A Sb atom occupying a Mo lattice site in MoN (molybdenum mononitride) in P3m1 (1-in-18 replacement) was studied in r2SCAN meta-GGA, where its DOS within ~0.4 eV of E$_{F}$ equals 0.524 states/eV per atom. A Mn atom occupying an Au lattice site (next to 9 Au and 3 Sn) in zeta′-SnAu$_{5}$ (1-in-20 replacement) was studied in HSE12 (remark: doubtful), where its DOS within ~0.4 eV of E$_{F}$ equals 0.192 states/eV per atom and its total spin moment per cell equals 5.001 Bohr magnetons. W substituting for Al in B2 CoAl in Pm-3m (1 in 16) was studied in r2SCAN meta-GGA, where its DOS within ~0.4 eV of E$_{F}$ equals 0.419 states/eV per atom, its DOS spin polarization near E$_{F}$ equals 50.61 %, its total spin moment per cell equals 5.57 Bohr magnetons and its largest on-site spin moment equals 0.551 Bohr magnetons. Within HSE06 hybrid DFT, a neutral Al monovacancy in AlCu$_{3}$Ti$_{2}$ in P6$_{3}$/mmc (36 atoms/cell) is found to have a DOS within ~0.4 eV of E$_{F}$ of 0.441 states/eV per atom, a DOS spin polarization near E$_{F}$ of 2.97 % and a largest on-site spin moment of 1.400 Bohr magnetons. NiRuGe$_{4}$ in I4/mcm was studied in vdW-DF2, where its DOS within ~0.4 eV of E$_{F}$ equals 0.540 states/eV per atom. A neutral Ag monovacancy (next to 7 Ag and 5 Al) in Al$_{3}$Ag$_{4}$ in Immm (35 atoms/cell) was studied in r2SCAN+D4, where its DOS within ~0.4 eV of E$_{F}$ equals 0.270 states/eV per atom. Ag$_{3}$Au$_{12}$Mn in P4/mmm was studied in OFR2 (remark: doubtful), where its DOS within ~0.4 eV of E$_{F}$ equals 0.341 states/eV per atom. Within r2SCAN meta-GGA, a Mn atom occupying a W lattice site in ordered W$_{0.25}$Mo$_{0.75}$ in P2/m (1-in-8 replacement) is found to have a DOS within ~0.4 eV of E$_{F}$ of 0.562 states/eV per atom, a DOS spin polarization near E$_{F}$ of 6.15 %, a total spin moment per cell of 3.291 Bohr magnetons and a largest on-site spin moment of 3.482 Bohr magnetons.